First-principles data

[r2SCAN+rVV10] C₈H₁₀N₂ (P2₁/c): average Bader volume per C atom = 8.2 Å3, average Bader volume per H atom = 6.1 Å3, average Bader volume per N atom = 21.8 Å3
[r2SCAN] Ba₆Pd₃O (Cmc2₁): average Bader volume per Ba atom = 34.8 Å3, average Bader volume per Pd atom = 47.5 Å3, average Bader volume per O atom = 20.1 Å3
[r2SCAN] Ti₄MnPd₁₅ (P4/mmm): average Bader volume per Ti atom = 9.6 Å3, average Bader volume per Mn atom = 11.2 Å3, average Bader volume per Pd atom = 16.4 Å3
[r2SCAN] MnCo₂GaC (P4/mmm): average Bader volume per Mn atom = 10.3 Å3, average Bader volume per Co atom = 11.0 Å3, average Bader volume per Ga atom = 14.4 Å3, average Bader volume per C atom = 8.7 Å3
[r2SCAN] LaYIr₂Al (Imm2): average Bader volume per La atom = 21.1 Å3, average Bader volume per Y atom = 15.7 Å3, average Bader volume per Ir atom = 29.6 Å3, average Bader volume per Al atom = 10.3 Å3
[r2SCAN] La₅ZnSn₂ (I4/mcm): average Bader volume per La atom = 28.2 Å3, average Bader volume per Zn atom = 34.7 Å3, average Bader volume per Sn atom = 38.0 Å3
[r2SCAN] Sc2SeS (R3m): average Bader volume per Sc atom = 11.5 Å3, average Bader volume per Se atom = 28.3 Å3, average Bader volume per S atom = 24.8 Å3
[r2SCAN] V₆MnFe (I4/mmm): average Bader volume per V atom = 12.2 Å3, average Bader volume per Mn atom = 14.5 Å3, average Bader volume per Fe atom = 15.0 Å3
[r2SCAN] CaAg₂Sn (Pmmn): average Bader volume per Ca atom = 14.4 Å3, average Bader volume per Ag atom = 23.2 Å3, average Bader volume per Sn atom = 30.0 Å3
[r2SCAN] Mg₈Ir₂Ag (C2/m): average Bader volume per Mg atom = 7.1 Å3, average Bader volume per Ir atom = 49.4 Å3, average Bader volume per Ag atom = 45.2 Å3
[r2SCAN] Zr3Co2PtAl3 (P-62m): average Bader volume per Zr atom = 14.5 Å3, average Bader volume per Co atom = 21.2 Å3, average Bader volume per Pt atom = 30.6 Å3, average Bader volume per Al atom = 10.8 Å3
[r2SCAN+U] Sr₃Mn₂RhO₉ (P-3m1): average Bader volume per Sr atom = 15.1 Å3, average Bader volume per Mn atom = 6.6 Å3, average Bader volume per Rh atom = 10.1 Å3, average Bader volume per O atom = 11.5 Å3
[r2SCAN] Sc3Rh2Ga4 (C2/m): average Bader volume per Sc atom = 11.1 Å3, average Bader volume per Rh atom = 22.6 Å3, average Bader volume per Ga atom = 18.6 Å3
[r2SCAN] Ta2V4Au3C3 (C2/c): average Bader volume per Ta atom = 12.7 Å3, average Bader volume per V atom = 9.1 Å3, average Bader volume per Au atom = 21.1 Å3, average Bader volume per C atom = 10.9 Å3
[r2SCAN] La4Os6O19 (I23): average Bader volume per La atom = 18.6 Å3, average Bader volume per Os atom = 10.6 Å3, average Bader volume per O atom = 12.2 Å3
[r2SCAN+rVV10] cubic perovskite caesium cadmium chloride: average Bader volume per Cs atom = 36.6 Å3, average Bader volume per Cd atom = 15.4 Å3, average Bader volume per Cl atom = 30.0 Å3
[r2SCAN] La2Ag2As3 (C2/m): average Bader volume per La atom = 22.6 Å3, average Bader volume per Ag atom = 20.9 Å3, average Bader volume per As atom = 27.8 Å3
[r2SCAN] Ra₃Ir(CN)₃ (P6₃/m): average Bader volume per Ra atom = 32.1 Å3, average Bader volume per Ir atom = 31.8 Å3, average Bader volume per C atom = 10.6 Å3, average Bader volume per N atom = 20.9 Å3
[r2SCAN+rVV10] YAg₂SnCl₈ (P2/m): average Bader volume per Ag atom = 19.0 Å3, average Bader volume per Y atom = 14.1 Å3, average Bader volume per Sn atom = 17.4 Å3, average Bader volume per Cl atom = 30.1 Å3
[r2SCAN] Ti3SiC (Pnma): average Bader volume per Ti atom = 10.4 Å3, average Bader volume per Si atom = 22.9 Å3, average Bader volume per C atom = 13.0 Å3
[r2SCAN+rVV10] LiSr₂LaTe₄ (P2/m): average Bader volume per Li atom = 4.8 Å3, average Bader volume per Sr atom = 20.4 Å3, average Bader volume per La atom = 23.5 Å3, average Bader volume per Te atom = 51.8 Å3
[r2SCAN] Zr₂Mn₃Fe (Ama2): average Bader volume per Zr atom = 15.6 Å3, average Bader volume per Mn atom = 16.0 Å3, average Bader volume per Fe atom = 16.8 Å3
[r2SCAN] ZnHfTeO6 (P-31c): average Bader volume per Zn atom = 9.7 Å3, average Bader volume per Hf atom = 10.0 Å3, average Bader volume per Te atom = 8.4 Å3, average Bader volume per O atom = 13.1 Å3
[r2SCAN] CaGe(PO₄)₂ (C2/c): average Bader volume per Ca atom = 12.4 Å3, average Bader volume per Ge atom = 5.8 Å3, average Bader volume per P atom = 2.8 Å3, average Bader volume per O atom = 14.3 Å3